tetragonal strontium titanium oxide, Ir_Ti center, charge 0, spin 1/2, about C1 symmetry, nucleus: Sr with 12 O at 2.65 to 2.87 Å, 3.38 Å from the atom with the most spin by PBEsol on HSE06 geometries (remark: some of the distortion may be the host's own) => net spin on the atom (in its Voronoi cell) 0.001 electrons